Compound; Space group; Functional; Result
BAlPSb; Fmm2; r²SCAN; "relative energy E_rel (reference: P-4m2 ordering) -15.81 meV per atom; N(E) within ~0.4 eV of E_F 0.044 states/eV per atom"
Ti2Rh2Co2ZnAl; Pmmm; MACE-MPA-0 (machine-learned potential); relative energy E_rel (reference: P-4m2 ordering) 3.037 meV per atom